We ran r²SCAN on an O atom (bonded to 1 Ti at 2.01 Å and 3 Zr at 2.30 to 2.48 Å; 4.0 Å from the defect's centre; 2.1 Å into the monoclinic ZrO2(010) from the electrode's outer plane) at an O vacancy (2.0 Å into the monoclinic ZrO2(010) from the electrode's outer plane) in a stack of monoclinic ZrO2(010) between TiN(001) electrodes with 5.5 more O per nm² (remark: one small model of the interface; includes a wider rearrangement of the stack; atoms move off their sites; the defect has rebonded away from its first site) and found that its ground-state QTAIM charge of O is -1.33 e and its screening charge (electrons gained) on the core-hole atom in bands within roughly 1 eV of EF is 0.00.
When interstitial H in amorphous InGaZnO4 of low density (5.24 g/cm³) (168-atom sample no. 1) is calculated with HISS + transition-state theory with r2SCAN prefactors (remark: a learned potential made the glass; the activation energy is too high, to judge by measurements), the log D (base 10, D in cm²/s) at 100 °C with EF pinned at the CBM and trapping in the -1 charge state is -26.1, the log D (base 10, D in cm²/s) at 200 °C with EF pinned at the CBM and trapping in the -1 charge state is -20.6, the log D (base 10, D in cm²/s) at 300 °C with EF pinned at the CBM and trapping in the -1 charge state is -17.1 and the log D (base 10, D in cm²/s) at 400 °C with EF pinned at the CBM and trapping in the -1 charge state is -14.6.